* reaction Mo(PhEt)2* → Mo(cyclo[C(CHCH3)CHCHCHCHCH])(PhEt)* + H* on Mo(110) precovered with 4.6 NH per nm², 1.75 nm² cell, PhEt: ethylbenzene: harmonic transition-state theory on optB88-vdW//rev-vdW-DF2 (remark: the same calculation in rev-vdW-DF2 missed its lab check on clean surfaces' barriers; any barrier to entering the layer is left out; may be too fast, as any rise to the separated fragments isn't counted) log10 of the unblocked reaction probability per gas-surface encounter at 300 °C (no blocking by the layer) 0.0
* reaction Ru(PhEt)(chd)* → Ru(cyclo[C(CHCH3)CHCHCHCHCH])(chd)* + H* on Ru(0001) precovered with 7.5 O per nm², 1.59 nm² cell, PhEt: ethylbenzene, chd: 1,3-cyclohexadiene: harmonic transition-state theory on r2SCAN+rVV10//rev-vdW-DF2 (remark: the same calculation in rev-vdW-DF2 missed its lab check on clean surfaces' barriers; any barrier to entering the layer is left out; may be too fast, as any rise to the separated fragments isn't counted) log10 of the unblocked reaction probability per gas-surface encounter at 300 °C (no blocking by the layer) 0.0
* O3* → O2* + O* on Rh(111) with 9.9 × 10¹⁴ O atoms/cm² present beforehand, 1.01 nm² cell: harmonic transition-state theory on rev-vdW-DF2 (remark: this method missed its lab check on clean surfaces' barriers; the saddle has no imaginary mode on a rigid slab; the layer rearranges into a higher form than its reference, and a lower one may exist; the search may have missed a lower arrangement of the layer) log10 of the unblocked reaction probability per gas-surface encounter at 300 °C (no blocking by the layer) 0.0